Simulation summary

GFN1-xTB (tight binding) predicts that w-BN (space group P63mc) (+1% uniaxial strain along [1-100]) has a ΔE vs. the undeformed cell of 1.577 meV atom⁻¹ and a uniaxial stress (tension positive) of 8.516 GPa.
MACE-MPA-0 (machine-learned potential) gives trigonal ZrMoCN (space group P3m1) ([0001]–[11-20] shear strain: +4.5%) a ΔE vs. the undeformed cell of 5.318 meV atom⁻¹ and a τ_shear of 2.610 GPa.
SevenNet-l3i5 (machine-learned potential) gives cubic KBH4 (space group F-43m) (+2% strain applied along the [110] axis) a ΔE vs. the undeformed cell of 0.275 meV atom⁻¹ and a uniaxial stress (tension positive) of 0.355 GPa.
DFT (PBEsol) gives In2Ga2NAs3 (space group Pm) (-0.5% biaxial strain in the (100) plane) a ΔE vs. the undeformed cell of 0.517 meV atom⁻¹ and an average in-plane stress (σ_xx + σ_yy)/2 (tensile > 0) of -0.725 GPa.